First-principles data

Crystal & System & Method & Remark & Result \\
\hline
CH$_{3}$OH* → CH$_{2}$OH* + H* on EtCp-precovered Ru(0001) (1.9 EtCp/nm²) & 1.59 nm² cell & optB88-vdW//rev-vdW-DF2 & the same calculation in rev-vdW-DF2 missed its lab check on clean surfaces' barriers & activation barrier from the adsorbed reactant 0.84 eV; reverse activation barrier from the separately adsorbed products 0.95 eV \\
reaction Mo(acac)* → Mo* + acac* on Mo(321) & acac: acetylacetonate & RPBE//rev-vdW-DF2 & - & activation barrier from the adsorbed reactant 0.06 eV \\
the reaction Ir(acac)3* → Ir(CH3C(O)CC(CH3)O)(acac)2* + H* on Ir(111) precovered with 1.2 acac per nm² & 1.61 nm² cell, acac: acetylacetonate & r²SCAN+rVV10//rev-vdW-DF2 & the same calculation in rev-vdW-DF2 missed its lab check on clean surfaces' barriers & activation barrier from the adsorbed reactant 0.30 eV; energy of the transition state less that on the clean surface, both relative to the gas 0.32 eV \\
dissociation of adsorbed CHCHC into adsorbed CCHC and H on O-precovered Rh(111) (7.9 O atoms per nm²) & 1.01 nm² cell & RPBE//rev-vdW-DF2 & the layer rearranges into a higher form than its reference, and a lower one may exist; the search may have missed a lower arrangement of the layer & activation barrier from the adsorbed reactant 1.03 eV; reverse activation barrier from the separately adsorbed products 0.31 eV; energy of the transition state less that on the clean surface, both relative to the gas 2.01 eV \\
the reaction Al(C2H5)* → Al* + C2H5* on Al-terminated Al3Ta(110) & - & optB88-vdW//rev-vdW-DF2 & the same calculation in rev-vdW-DF2 missed its lab check & activation barrier from the adsorbed reactant 0.55 eV \\